With DFT-r2SCAN, we obtain for F on O's site next to interstitial H in alpha-quartz SiO2 (P3221) (charge 0, C1 symmetry, local vibrational mode: the 3rd highest of 4, mainly a stretch of Si-F, in a phonon gap) (remark: its lab check passed, but had no case like this) an isotopic shift Δν in the harmonic approximation (³⁰Si relative to ²⁸Si at a site 1.58 Å from the F of the defect) of -13.4 1/cm.